Simulation summary

ωB97M-V//ωB97X-D3(BJ) gives dissociative electron capture by gaseous Cu(NH₂)₂ to form the Cu(NH₂)⁻ anion and neutral NH₂ (remark: not checked against measurements; the double hybrid and the other functionals disagree) an E_th (thermochemical, 0 K) of 2.03 eV.

r²SCAN predicts that O_i in a-In₂O₃ (site relaxing to a peroxide at q = 0, d(O–In) = 2.13, 2.32 Å on the first O and 2.18, 2.20, 2.47 Å on the second) (remark: a learned potential made the glass; not checked against measurements, and a related check on crystals missed; one site in one model) has a (2-/0) level relative to the valence band maximum of 0.17 eV.

rev-vdW-DF2 gives an ordered monolayer of the carboxylic acid C3H6O2 (R-COOH → RCOO* + ½ H2, R = ethyl) on (0001) face of bare ruthenium (grafting density 5.29 molecules/nm², 1 per simulation cell) an average number of bonds formed with the substrate of 2 per molecule and a mean O_ads–Ru_surf bond length of 2.10 Å.

ωB97M-V/C-PCM//B3LYP-D4 predicts that the aqueous cleavage of the Ti-N bond of Ti(OH)3-NHTi(OH)3 (a cluster model of the oxidised surface of a nitride of Ti) by HBr (3 further explicit waters, etchant at 1 mol/L, its parts already together, a path on which the metal first binds the new group) (remark: this method missed its lab check; the change with temperature is unreliable; the metal has fewer neighbors than in many solids, so may react far more easily than its film; the metal may hold too few waters; ωB97M-V's barriers on metals are below measured ones; forms with a further bridge, which can be much lower, were left out) has a log10 of the per-bond transition state theory rate in s⁻¹ at 80 °C with 1 M preformed etchant complex of 7.8.

LAK on r²SCAN geometries gives a Zn atom (bonded to 4 O; 3.36 Å from the defect) at an O vacancy holding two H (charge 0; as two H on metals; the missing O was bonded to 1 In, 1 Ga and 2 Zn; nearest metals Ga at 1.9 Å, Zn at 2.1 Å, Zn at 3.1 Å, In at 3.3 Å and In at 3.4 Å) in amorphous phase of InGaZnO₄ (270 K/ps quench) (remark: such values missed their lab check; a learned potential made the glass; includes a lasting rearrangement of the glass) a ⁶⁷Zn quadrupole coupling constant (C_Q) of 25.4 MHz.

LAK on r²SCAN geometries predicts that a Ga atom (bonded to 4 O; 2.99 Å from the defect) at an O vacancy holding two H (charge 0; as two H on metals; the missing O was bonded to 3 Ga; nearest metals Ga at 1.6 Å, Ga at 2.2 Å, Ga at 3.1 Å, Zn at 3.2 Å and Ga at 3.3 Å) in non-crystalline Ga-Zn oxide of metal composition Ga:Zn = 2:1 (remark: such values missed their lab check; a learned potential made the glass) has a ⁷¹Ga quadrupole coupling constant (C_Q) of 22.1 MHz.

harmonic transition-state theory on r²SCAN+rVV10//rev-vdW-DF2 predicts that the bond scission of adsorbed N₂O that gives N₂* and O* on cobalt (0001) (remark: the same calculation in rev-vdW-DF2 missed its lab check on barriers) has a lg(k_fwd/s⁻¹) at 200 °C of 12.9, a lg(k_fwd/s⁻¹) at 300 °C of 12.8, a lg(k_fwd/s⁻¹) at 400 °C of 12.8, a common logarithm of the rate constant of the back reaction in s⁻¹ per site, at 300 °C and unit coverages of -13.2 and a reactive sticking coefficient at 300 °C (log10) of 0.0.

r²SCAN gives silicon-doped wurtzite AlN (6.25% of the cation sites) with 2.08% compensating cation vacancies ((0001) film, +2% epitaxial strain, one Al₄₄Si₃N₄₈ SQS supercell, single-domain state) (remark: not checked against measurements) a C11 of 359 GPa, a C12 of 104 GPa, a C13 of 99 GPa, a C33 of 317 GPa and a C44 of 126 GPa.